DFT results

ordered Zr0.2Ti0.8C in I4/m, no spin | r2SCAN meta-GGA | density: 5.29 g/cm³ | cohesive energy: 7.18 eV/atom | states at Fermi level: 0.131 per eV per atom
GdCuW2O8 in P-1 | r2SCAN+U | density: 7.86 g/cm³ | energy above competing phases: 11 meV/atom
TiTa5C6 in C2/m | r2SCAN meta-GGA | density: 12.94 g/cm³ | energy above competing phases: 0 meV/atom | cohesive energy: 8.29 eV/atom | states at Fermi level: 0.31 per eV per atom
Hf4ZnN2 in Cmcm | r2SCAN meta-GGA | density: 12.92 g/cm³ | energy above competing phases: 9 meV/atom | cohesive energy: 6.51 eV/atom | states at Fermi level: 0.26 per eV per atom
AlTi4N3 in P63/mmc | r2SCAN meta-GGA | density: 4.81 g/cm³ | energy above competing phases: -23 meV/atom | cohesive energy: 6.23 eV/atom | states at Fermi level: 0.15 per eV per atom; vs experiment: density = 4.77 g/cm³ (hexagonal, calculated from lattice parameters)
Ca2GaN in Cmcm | r2SCAN meta-GGA | density: 3.36 g/cm³ | energy above competing phases: 54 meV/atom | cohesive energy: 3.72 eV/atom | states at Fermi level: 0.30 per eV per atom
Cd4ZnTe5 in R3m | r2SCAN meta-GGA | density: 5.66 g/cm³ | energy above competing phases: 14 meV/atom | cohesive energy: 2.26 eV/atom
Dy2NiRuO6 double perovskite | r2SCAN meta-GGA | density: 8.63 g/cm³ | energy above competing phases: 4 meV/atom